Calculated properties

[r2SCAN] diamond cubic Si in Fd-3m, interstitial As, charge +1: on-site force constant of As (softest direction) = 4.7 eV/Å², on-site force constant of As (intermediate direction) = 9.3 eV/Å², on-site force constant of As (stiffest direction) = 15.2 eV/Å²
[PBEsol] wurtzite gallium nitride in No. 186, As on the N site (AsN), neutral charge state: on-site force constant of As (softest direction) = 20.6 eV/Å², on-site force constant of As (intermediate direction) = 20.6 eV/Å², on-site force constant of As (stiffest direction) = 21.3 eV/Å²
[PBEsol] beta-Si3N4 in P63/m, As on N's site, 6h N site, charge +2, As relaxed off the site, like an interstitial beside a vacancy: on-site force constant of As (softest direction) = 8.6 eV/Å², on-site force constant of As (intermediate direction) = 9.0 eV/Å², on-site force constant of As (stiffest direction) = 15.9 eV/Å²
[PBEsol] zinc-blende GaP in F-43m, As on P's site, neutral: on-site force constant of As (in any direction) = 12.2 eV/Å²
[HSE06] monoclinic hafnium oxide, As on the O site (AsO), threefold-coordinated O site, charge state -1, As displaced off-site on relaxation: on-site force constant of As (softest direction) = 10.2 eV/Å², on-site force constant of As (intermediate direction) = 12.6 eV/Å², on-site force constant of As (stiffest direction) = 32.4 eV/Å²
[PBEsol] indium gallium zinc oxide (ZnInGaO4) in No. 160, As on the Zn site (AsZn), ordered approximant, net defect charge +3 e (remark: its small supercell probably lowers the symmetry): on-site force constant of As (softest direction) = 32.6 eV/Å², on-site force constant of As (intermediate direction) = 43.2 eV/Å², on-site force constant of As (stiffest direction) = 43.3 eV/Å²
[r2SCAN] zinc-blende aluminum phosphide in No. 216, As on the P site (AsP), neutral charge state: on-site force constant of As (in any direction) = 12.1 eV/Å²
[HSE06] wurtzite aluminum nitride in No. 186, As on the Al site (AsAl), charge state -2, As relaxed off-center (remark: from a small supercell, whose images affect the defect strongly): on-site force constant of As (softest direction) = 13.9 eV/Å², on-site force constant of As (intermediate direction) = 13.9 eV/Å², on-site force constant of As (stiffest direction) = 15.1 eV/Å²
[r2SCAN] aluminum antimonide (AlSb) in No. 216, As on the Sb site (AsSb), neutral charge state: on-site force constant of As (in any direction) = 9.0 eV/Å²
[PBEsol] monoclinic gallium oxide, As on the Ga site (AsGa), charge state +2, on the octahedral gallium site: on-site force constant of As (softest direction) = 26.9 eV/Å², on-site force constant of As (intermediate direction) = 30.6 eV/Å², on-site force constant of As (stiffest direction) = 32.9 eV/Å²
[PBEsol] diamond-cubic Ge in Fd-3m, As on Ge's site, charge +1 (remark: the host's gap nearly or wholly closes in this functional): on-site force constant of As (in any direction) = 10.0 eV/Å²
[PBEsol] rutile SnO2 in P42/mnm, As on Sn's site, charge +1: on-site force constant of As (softest direction) = 21.4 eV/Å², on-site force constant of As (intermediate direction) = 23.4 eV/Å², on-site force constant of As (stiffest direction) = 31.3 eV/Å²
[PBEsol] bixbyite indium oxide, interstitial As atom (As_i), net charge +3 e (remark: rough, as an atom is too loosely held to be harmonic): on-site force constant of As (softest direction) = 21.2 eV/Å², on-site force constant of As (intermediate direction) = 21.2 eV/Å², on-site force constant of As (stiffest direction) = 24.7 eV/Å²
[HSE06] beta-silicon carbide, As on the Si site (AsSi), net charge +1 e: on-site force constant of As (in any direction) = 29.9 eV/Å²
[HSE06] α-alumina, As on the O site (AsO), net charge -1 e: on-site force constant of As (softest direction) = 13.4 eV/Å², on-site force constant of As (intermediate direction) = 34.4 eV/Å², on-site force constant of As (stiffest direction) = 47.1 eV/Å²
[HSE06] diamond (carbon), As substitutional (AsC), net charge +1 e (remark: from a small supercell, whose images affect the defect strongly): on-site force constant of As (in any direction) = 58.6 eV/Å²